formula & symmetry & functional & result \\
\hline
Al6ScZr5 & Immm & DFT-r2SCAN & ρλ along the worst axis 17.5 ×10⁻¹⁶ Ω m² \\
Ni3RhZr4 & Pmm2 & DFT-r2SCAN & ρλ along the worst axis 18.1 ×10⁻¹⁶ Ω m² \\
Ba2SrTe2 & P4/mbm & r²SCAN+rVV10 & ρλ along the worst axis 201 ×10⁻¹⁶ Ω m² \\
Ni5Sr2Zn12 & R-3m & DFT-r2SCAN & ρλ along the worst axis 22.3 ×10⁻¹⁶ Ω m² \\
Cr2Ni5Rh2 & C2/m & DFT-r2SCAN & ρλ along the worst axis 14.4 ×10⁻¹⁶ Ω m² \\
Ge2La6PS3 & C2/m & r²SCAN+rVV10 & ρλ along the worst axis 50.8 ×10⁻¹⁶ Ω m² \\
GePt5Sc6 & P2/m & DFT-r2SCAN & ρλ along the worst axis 19.9 ×10⁻¹⁶ Ω m² \\
Mg4ScY & Immm & DFT-r2SCAN & ρλ along the worst axis 25.9 ×10⁻¹⁶ Ω m² \\
CrMoW2 & P4/mmm & DFT-r2SCAN & ρλ along the worst axis 10.1 ×10⁻¹⁶ Ω m²; current spin polarisation P -16 % \\
Co3Y & Cmcm & DFT-r2SCAN & ρλ along the worst axis 32.2 ×10⁻¹⁶ Ω m²; current spin polarisation P 67 % \\
Sr2MgPt3Al4 & P-4m2 & DFT-r2SCAN & ρλ along the worst axis 30.5 ×10⁻¹⁶ Ω m² \\
CrOSe2U & C2/m & DFT-r2SCAN & ρλ along the worst axis 137 ×10⁻¹⁶ Ω m²; current spin polarisation P 100 % \\